Calculated properties

According to r²SCAN, MoNiAs [No. 189] has a volume of 13.4 Å³/atom.